First-principles data

Formula; System; Theory; Remark; Harmonic frequency [cm-1]
α-cristobalite SiO2(101) with a single-silanol density of 4.9 nm⁻²; "band of the Si-O stretch of O bonded to Hf and Si (mixed with the rock of CH3 bonded to C; one mode per cell) at the reacting site after the step O-HfCl3* + iPrOH → O-HfCl2(OiPr)* + HCl (earlier: HfCl4 binds at O-H and loses Cl as HCl), 1.6 nm² surface cell"; rev-vdW-DF2; "such values missed their lab check in r2SCAN+rVV10; the product may have lower forms"; 1024